Calculated properties

crystal  space group  method  B0 [GPa]
double perovskite LiSr2ReO6  I4/m, #87  r2SCAN meta-GGA  99
Ti10GeSb6  P-31m, #162  r2SCAN meta-GGA  123
KSrAsO4·8H2O  I41md, #109  r2SCAN meta-GGA  41
Ta6Nb5  C2/m, #12  r2SCAN meta-GGA  190
Sr6Zn5Ga  Cmmm, #65  r2SCAN meta-GGA  29
Nb2O5  P1, #1  r2SCAN meta-GGA  157
La2Ni3RhGa4  P-4m2, #115  r2SCAN meta-GGA  112
RuPtAl2  P4/mmm  r2SCAN meta-GGA  221
Rb3(B12H12)Cl  R-3m, #166  r2SCAN meta-GGA  18
CaTiTaIr2  I-4m2, #119  r2SCAN meta-GGA  153
Sr3HfTi2O9  P-3m1, #164  r2SCAN meta-GGA  182
Ni2Te3  R-3c, #167  r2SCAN meta-GGA  83